DFT results

- Al(CH3CH(CH2)CH3)2(dmap) adsorbed on Al/Ni-terminated NiAl(110), dmap: 1-dimethylamino-2-propoxide: rev-vdW-DF2 shortest Al–Ni bond length between adsorbate and surface 2.51 Å, shortest bond from adsorbate Al to surface Al 3.01 Å, shortest O–Al bond length between adsorbate and surface 1.87 Å, shortest N–Al bond length between adsorbate and surface 2.31 Å, maximum Al-C bond length within the adsorbate 2.02 Å, maximum C–C bond distance in the adsorbate 1.54 Å